Computed values

Si(111) with one H bonded to every outermost Si atom, etch step (*Si)GeHCl2 → *SiCl + GeHCl(g) (GeHCl leaving), 1.15 nm² slab cell by transition-state theory on HSE06-D3(BJ)//r²SCAN+rVV10 (remark: r2SCAN+rVV10 missed its lab check on barriers; the products lie above the transition state) => log10 of the barrier-crossing rate constant in s⁻¹ at 25 °C -10.3, log10 of the barrier-crossing rate constant in s⁻¹ at 250 °C -0.4, log10 of the barrier-crossing rate constant in s⁻¹ at 600 °C 5.0